Computed values

Task: estimate the RPA@r2SCAN result for monoclinic InSe (space group C2/m).
Answer: energy relative to the P63/mmc structure 10.68 meV/atom

Task: estimate the LDA result for Zr2N2Te (space group P-3m1) (remark: doubtful: it includes the strain energy of another functional's geometry).
Answer: energy relative to the P63/mmc structure 4.16 meV/atom

Q: What does LDA (VWN) give for 1T-TaTe2 (space group P-3m1, No. 164) (remark: doubtful: it includes the strain energy of another functional's geometry)?
A: The energy relative to the P63/mmc structure is 12.76 meV/atom.

Task: estimate the LDA result for CaH2 (space group Fm-3m).
Answer: energy relative to the P63/mmc structure 16.16 meV/atom

Task: estimate the HSE result for HgTe (space group F-43m, No. 216) (remark: doubtful: it includes the strain energy of another functional's geometry).
Answer: energy relative to the P63/mmc structure -177.1 meV/atom

Task: estimate the HSE result for Ni2In (space group P-3m1, No. 164) (remark: doubtful: it includes the strain energy of another functional's geometry).
Answer: energy relative to the P63/mmc structure -25.04 meV/atom

Task: estimate the RPA@r2SCAN result for HfN (space group P63/mmc) (started as NiAs type).
Answer: energy relative to the P63/mmc structure 352.3 meV/atom

Task: estimate the RPA@r2SCAN result for Re2GaC (space group C2/m).
Answer: energy relative to the P63/mmc structure -10.44 meV/atom

Task: estimate the PET-OMAD-S (machine-learned potential) result for SrCu (space group I4/mmm).
Answer: energy relative to the P63/mmc structure 106.5 meV/atom

Task: estimate the r²SCAN result for CaCuAs (space group P4/nmm, No. 129).
Answer: energy relative to the P63/mmc structure 94.09 meV/atom

Task: estimate the WC result for WRh3 (space group I4/mmm, No. 139) (remark: doubtful: it includes the strain energy of another functional's geometry).
Answer: energy relative to the P63/mmc structure 47.39 meV/atom

Q: What does optB86b-vdW give for UPdSn (space group P6/mmm, No. 191)?
A: The energy relative to the P63/mmc structure is 170.7 meV/atom.

Q: What does MS-PBEl give for Pt2Sn3 (space group R-3c, No. 167) (remark: doubtful: it includes the strain energy of another functional's geometry)?
A: The energy relative to the P63/mmc structure is 73.46 meV/atom.

Task: estimate the RPA@r2SCAN result for LiS (space group Fm-3m).
Answer: energy relative to the P63/mmc structure 507.9 meV/atom

Task: estimate the RPA@r2SCAN result for SnAu (space group Pm-3m, No. 221) (remark: doubtful: it includes the strain energy of another functional's geometry).
Answer: energy relative to the P63/mmc structure 130.0 meV/atom

Task: estimate the LDA result for PdTe (space group P63mc, No. 186) (remark: doubtful: it includes the strain energy of another functional's geometry).
Answer: energy relative to the P63/mmc structure 308.4 meV/atom